Computed values

At the PBE0-D3(BJ) level, the gas-phase reaction InH2I → InH2 + I shows a In-I distance to the leaving ligand in the reactant of 2.674 Å, a total Wiberg-Mayer bond order to the leaving ligand of 1.07, a relaxed force constant of the bond that breaks of 140 N/m, a Bader charge on the leaving ligand in the reactant of -0.49 e and an electronic dissociation energy to unrelaxed fragments of 337 kJ/mol.